First-principles data

Q: What does DFT-r2SCAN give for a film, in (10-10) orientation, of Ba5Ca (film thickness ca. 13 Å, Miller–Bravais indices {11-20} in the hexagonal parent, Mg substitution at the outermost Ba positions)?
A: The DOS within ~0.2 eV of E_F is 0.987 states/eV per atom.

Task: estimate the DFT-HSE06 result for Ca4Pt2Pd (10-11) (space group R-3m, #166) (film thickness 8.3 Å).
Answer: E_vac − E_F 2.48 eV

Q: What does DFT-PBEsol give for CrRh3 (space group Pm-3m)?
A: The cell length a is 3.739 Å, the density is 11.46 g/cm^3, the mean nearest-neighbour distance is 2.644 Å and the smallest interatomic separation is 2.644 Å.

Q: What does DFT-r2SCAN give for Pb(Li) in Li2TlAsS4 (space group I-42m, #121) (1 of 8 replaced)?
A: The cell length a is 6.700 Å, the lattice parameter c is 8.278 Å, the avg. dopant–NN distance (4 neighbors) is 2.882 Å and the relative variation of the volume per atom is 2.393 %.